Simulation summary

Q: What does RPBE at r²SCAN's lattice give for Ca on Zr's site next to N on O's site in monoclinic ZrO2 (P21/c) (charge +3, at a 3-fold site of O, C1 symmetry, local vibrational mode: the 2nd highest of 3, mainly a stretch of O-N) (remark: its lab check passed, but had no case like this; the structure may be metastable in r2SCAN)?
A: The harmonic wavenumber is 1136 cm-1.